First-principles data

B20 FeSi, substitutional Ni impurity at the Si site, on 1 of 16 sublattice sites
functional: MACE-MPA-0 (machine-learned potential)
substitution energy: 1.7 eV

Cd₅HgSe₆ (P31m, trigonal), substitutional Zn impurity at the Cd site (site 2 of 2), on 1 of 15 sublattice sites
functional: GGA-PBEsol
substitution energy: -0.1 eV

chalcopyrite ZnSnAs2 (I-42d), Sc substituting for Zn, 1 in 8
functional: HSE
substitution energy: -0.2 eV

Pt₉CuSn₂ (P4/mmm, tetragonal), substitutional Au impurity at the Pt site (site 4 of 4), on 1 of 18 sublattice sites
functional: r²SCAN+SOC
remark: doubtful: it includes the strain energy of another functional's geometry
substitution energy: 0.3 eV